First-principles data

Formula; Symmetry; Functional; Remark; Result
rhombohedral SbNbC₂; R3m; PBE+D3(BJ); doubtful: the cell is unstable against strain in DFT; "elastic stiffness constant C11 206.7 GPa; elastic stiffness constant C12 80.13 GPa; elastic stiffness constant C13 6.76 GPa; elastic stiffness constant C33 45.76 GPa; elastic stiffness constant C44 -14.30 GPa"
tetragonal LiNa₂KO₂; I4mm; PBEsol+D4; doubtful: the cell is unstable against strain in DFT; "elastic stiffness constant C11 65.47 GPa; elastic stiffness constant C12 1.19 GPa; elastic stiffness constant C13 26.10 GPa; elastic stiffness constant C33 64.61 GPa; elastic stiffness constant C44 -6.67 GPa"
tetragonal Ag₃IrTi₄; P4/mmm; MACE-MPA-0 (machine-learned potential); -; "elastic stiffness constant C11 109.0 GPa; elastic stiffness constant C12 131.3 GPa; elastic stiffness constant C13 96.02 GPa; elastic stiffness constant C33 139.0 GPa; elastic stiffness constant C44 49.50 GPa"
cubic InAu; Pm-3m; MACE-MPA-0 (machine-learned potential); -; "elastic stiffness constant C11 70.49 GPa; elastic stiffness constant C12 63.05 GPa; elastic stiffness constant C44 -3.02 GPa"